DFT results

| Compound | Space group | Theory | Remark | Formation energy [eV atom⁻¹] |
|---|---|---|---|---|
| Ni3PtTiSi3 | Cmm2 | HSE06 | doubtful: it includes the strain energy of another functional's geometry | -0.45 |
| Hf2ZrSiC4 | P3m1 | PBEsol | - | -0.16 |
| Ta4NbW11 | P-4m2 | AM05 | doubtful: it includes the strain energy of another functional's geometry | -0.08 |
| Pd8Si | I4/mmm | PBEsol | - | -0.22 |
| Sc6Sb3AsSe2 | C2/m | PET-OMat-S (machine-learned potential) | - | -1.23 |
| Hf2O | Pnnm | TM | doubtful: it includes the strain energy of another functional's geometry | -1.88 |
| Sc2C | P-3m1 | MS-PBEl | doubtful: it includes the strain energy of another functional's geometry | -0.46 |
| SrPt2InSb | P21/m | HSE06 | doubtful: it includes the strain energy of another functional's geometry | -0.89 |
| YIr2O6 | P-31m | r2SCAN | not the ground state | -1.66 |
| Y2Ga2ICl7 | P1 | optB86b-vdW | doubtful: it includes the strain energy of another functional's geometry | -1.85 |
| MgCe6Sn | P4/mmm | PET-OMat-S (machine-learned potential) | - | -0.14 |
| MgHgTe2 | Pmn21 | PET-MAD-S 1.6 (machine-learned potential) | - | -0.65 |
| ordered Hf0.5Ti0.5Te | P-62m | r2SCAN-L | doubtful: it includes the strain energy of another functional's geometry | -0.66 |
| Au2Ag2Ga | C2/c | PBEsol | - | -0.10 |
| Mn2CoIrNi5 | Cm | LDA | doubtful: it includes the strain energy of another functional's geometry | 0.11 |
| CdGe2O5 | P-1 | HSE06 | - | -1.57 |